Ti5NbO12 (titanium niobium oxide) (space group No. 12) was studied in r2SCAN+U, where its site moments (Nb) equals 0.10 μB. Within DFT (r2SCAN), intermetallic CrFe14Ga (space group No. 65) is found to have a site moments (Cr) of -2.70 μB and a site moments (Ga) of -0.08 μB. Within DFT (r2SCAN), intermetallic Ti2CuZn (space group No. 225) is found to have a site moments (Ti) of 0.61 μB and a site moments (Cu) of 0.08 μB. Within DFT (r2SCAN), K4CaPu3O8 (potassium calcium plutonium oxide) (space group No. 166) is found to have a site moments (Pu) of 4.14 μB. intermetallic Co2Pd (space group No. 62) was studied in DFT (r2SCAN), where its site moments (Pd) equals 0.32 μB. Tl2BaMoBr8 (space group P2/m) was studied in r2SCAN+U+rVV10, where its site moments (Tl) equals -0.08 μB and its site moments (Mo) equals 2.15 μB. MnRh2Ir5 (space group I4/mmm) was studied in DFT (r2SCAN), where its site moments (Mn) equals 3.38 μB and its site moments (Rh) equals -0.32 μB. intermetallic MnCo2Ru (space group No. 123) was studied in DFT (r2SCAN), where its site moments (Mn) equals -3.55 μB, its site moments (Co) equals 1.85 μB and its site moments (Ru) equals 0.92 μB. Within r2SCAN+U+rVV10, NaHg2MnCl8 (sodium mercury manganese chloride) (space group No. 2) is found to have a site moments (Mn) of 3.76 μB. intermetallic La4NiZn (space group No. 11) was studied in DFT (r2SCAN), where its site moments (Zn) equals -0.04 μB. intermetallic Ti3Co2Al (space group No. 123) was studied in DFT (r2SCAN), where its site moments (Co) equals 1.50 μB. Cd2CoNpO6 (cadmium cobalt neptunium oxide) (space group No. 14) was studied in r2SCAN+U, where its site moments (Co) equals 2.56 μB and its site moments (Np) equals 1.19 μB. Na2PaSnSe4 (sodium protactinium tin selenide) (space group No. 10) was studied in r2SCAN+rVV10, where its site moments (Pa) equals 0.88 μB. Within r2SCAN+U, LiSrTiF6 (space group Cc) is found to have a site moments (Ti) of 0.71 μB. Within DFT (r2SCAN), intermetallic NiRhPtZn (space group No. 119) is found to have a site moments (Ni) of 1.07 μB, a site moments (Rh) of 0.57 μB and a site moments (Pt) of 0.23 μB. TlCu(SeO4)2 (space group No. 148) was studied in DFT (r2SCAN), where its site moments (Cu) equals 1.05 μB.